DFT results

Al7BN8 (Cm), vanadium incorporated on the B sublattice, an ordered alloy
functional: HSE
remark: this method missed its lab check on levels
emission FWHM at 300 K for electron capture in charge state +1: 0.69 eV

ordered Mg0.25Zn0.75Se (P-43m), Nb incorporated on the Zn sublattice (NbZn), an ordered alloy
functional: DD-RSH-CAM
emission FWHM at 300 K for electron capture in charge state +2: 0.33 eV

hafnon (HfSiO4), Pd incorporated on the Si sublattice (PdSi)
functional: HSE
full width at half maximum of the emission band at 300 K for hole capture at charge -2: 0.67 eV

ordered ZnSe0.25S0.75 (P-43m), Ta incorporated on the Zn sublattice (TaZn), an ordered alloy
functional: DD-RSH-CAM
emission FWHM at 300 K for electron capture in charge state +2: 0.34 eV

ordered Mg0.75Cd0.25Te (P-43m), Sb incorporated on the Cd sublattice (SbCd), an ordered alloy
functional: DD-RSH-CAM
full width at half maximum of the emission band at 300 K for hole capture at charge 0: 0.51 eV